DFT results

BiMoF₆ (R3̄), (101̄0)-oriented surface, 4.9 Å film
functional: DFT-r2SCAN
magnetic moment: 0.38 μB/atom

Rh₂Cr, (001) slab, about 11 Å thick
functional: DFT-r2SCAN
remark: doubtful
magnetic moment: 0.67 μB/atom

Ba3Ru2O8 (R-3m)
functional: DFT-HSE06
magnetic moment: 0.15 μB/atom

RhKF₆ (R3̄m), (112̄0)-oriented surface, 7.5 Å film
functional: DFT-r2SCAN
magnetic moment: 0.25 μB/atom

MnPdNiGa (I-4m2), (100) surface, 3.8 Å film
functional: HISS
magnetic moment: 1.18 μB/atom

AlFeCu₂O₄ (P3̄m1), (101̄0)-oriented surface, 4.9 Å film
functional: DFT-PBEsol
remark: doubtful: the run may have ended in a false, metastable or unconverged electronic or spin state
magnetic moment: 0.38 μB/atom

Co7CuAg2 (Amm2)
functional: DFT-PBEsol
magnetic moment: 1.12 μB/atom

FeIr2 (C2/m), (100) surface, 9.3 Å film
functional: DFT-r2SCAN
remark: not the ground state
magnetic moment: 1.21 μB/atom